Simulation summary

Ba2LaMnTe5 (Cmc21) | r²SCAN+rVV10 | electron DOS mass m_de 6.1 m0 | electron effective density of states (Nc) at room temperature 3.8e+20 cm^-3 | separation between the lowest conduction band and the next one of the same spin 0.00 eV | effective mass of a hole (m*_h) 1.8 m0 | m_dh* 2.5 m0 | effective density of states for holes at room temperature 1e+20 cm^-3
NaReO4 (I41/a) | DFT (r2SCAN) | 5d-projected electron count per Re site in the occupied bands 3.8 | centre of gravity of the occupied Re 5d states with respect to the top of the valence band -4.22 eV | 2p-projected electron count per O site in the occupied bands 4.7 | centre of gravity of the occupied O 2p states with respect to the top of the valence band -2.00 eV
C11H13CuN5O4 (P-1, triclinic) | r²SCAN+rVV10 shifted to the HSE06 gap | energy at which direct absorption first reaches 1 per micrometre 3.46 eV | calculated onset–gap separation (E_onset − E_gap) 0.32 eV | energy at which direct absorption first reaches 10 per micrometre 4.07 eV | 589 nm absorption coefficient due to k-conserving transitions 0.00 per μm | photovoltaic efficiency limit of a 0.5 μm film from direct optical transitions 1.0 %
YAl2Si2 (P-3m1, trigonal) | DFT (r2SCAN) | mean interband ε″ (800–2500 nm) 16
Sr3Pd4Zn4 (I-43m) | DFT (r2SCAN) | unscreened free-electron (Drude) plasma energy 3.77 eV | lowest plasmon energy 8.03 eV | localized surface plasmon resonance quality factor −ε_1/ε_2 at 633 nm 0.71 | solar absorptance at zero transmittance 37 % | T_vis of a 10 nm film 43 % | mean interband ε″ (800–2500 nm) 36
BaVSe2S (Amm2) | DFT (r2SCAN) | V/N 24.5 Å³/atom
ScCuP2 (Fmm2, orthorhombic) | DFT (r2SCAN) | DOS at E_F 0.15 per eV per atom
Ag2BiGaS4 (Pmn21, orthorhombic) | DFT (r2SCAN) | electron effective mass along c 0.38 m0 | electron effective mass along [100] 0.55 m0 | b-axis electron effective mass 0.95 m0